First-principles data

formula & symmetry & theory & energy relative to competing phases [meV/atom] \\
\hline
SrZrO3 & P21/c & r²SCAN & 123 \\